formula & system & method & remark & core-level F 1s binding energy (from the vacuum level of the adsorbate-free surface, calibrated to one measured line) [eV] \\
\hline
clean α-Al2O3(0001) & F atom (bonded to S, and to Al of the surface) of intact adsorbed SF6, coverage 0.73 × 10¹⁴ cm⁻² & PBEsol ΔSCF on r²SCAN+rVV10 geometries & its lab check passed, but had no case like this; less sure, as electrons probably drifted into a level that the hole pulls down & 694.29 \\
amorphous HfO2 surface with OH at an areal density of 6.7 nm⁻² & F atom (bonded to Xe; accepting an H bond from O) of intact adsorbed XeF2, coverage 0.84 × 10¹⁴ cm⁻² & r²SCAN ΔSCF on r²SCAN+rVV10 geometries & its lab check passed, but had no case like this; one small patch, and a learned potential made the glass; at best metastable, as a reacted form is lower; less sure, as electrons probably drifted into a level that the hole pulls down & 690.03 \\